First-principles data

LC-ωPBE-D3(BJ)/SMD//B3LYP-D4 gives the aqueous-phase hydrolysis of the Si-O linkage by water in the SiF3-OSiH3 cluster representing SiO2 (neat H₂O, associative path, 6 added explicit H₂O) (remark: this method missed its lab check; no saddle was found, so a constrained structure stands in for it) a free energy of the Si–O bond-forming transition state TS1 relative to the isolated reactants at 25 °C of 25.3 kJ/mol and a free-energy change from the separated reactants to the third transition state at 25 °C (breaking of the Si-O bond and transfer of 2 H) of 27.1 kJ/mol.

DLPNO-CCSD(T)/CBS//B3LYP-D4 plus ωB97M-V/SMD solvation gives the aqueous cleavage of the Si-As bond of SiF3-AsH2 (a cluster model of arsenic-doped silicon) by water (neat H₂O, associative path, 3 added explicit H₂O) (remark: this method missed its lab check; in ωB97M-V/SMD it lies below a neighboring minimum, so is no barrier from that side) a free energy of the Si–O bond-forming transition state TS1 relative to the isolated reactants at 25 °C of 36.2 kJ/mol and a Gibbs free energy change from the isolated reactants to the second transition state (hydrogen transfer) at 25 °C of 29.0 kJ/mol.

r2SCAN-D4/SMD//B3LYP-D4 gives the wet chemical oxidation of the Si-Ge bond in SiGe (cluster model Si(OH)2F-GeH3) by HO2⁻ in water (extra explicit H2O: 3, etchant: 1 mol/L, reaction type: multistep oxidation) (remark: this method missed its lab check; the vibrations don't confirm a saddle) a free energy of the Si–O bond-forming transition state TS1 relative to the isolated reactants at 25 °C of 3.6 kJ/mol.

ωB97M-V/SMD//B3LYP-D4 predicts that Si-O bond breaking in Si(OH)3-OSi(CH3)3 by water attack in aqueous solution, as a cluster model of a silylated oxide or low-k film (neat H₂O, associative path, 3 added explicit H₂O) (remark: this method missed its lab check; in ωB97M-V/SMD it lies below a neighboring minimum, so is no barrier from that side) has a ΔG_TS1 vs. isolated reactants (Si–O bond making plus 2 H transfers, T = 25 °C) of 95.2 kJ/mol, a Gibbs free energy change from the isolated reactants to the second transition state (hydrogen transfer) at 25 °C of 93.9 kJ/mol and a G(TS3, Si-O breaking) − ΣG(isolated reactants) at 25 °C of 75.7 kJ/mol.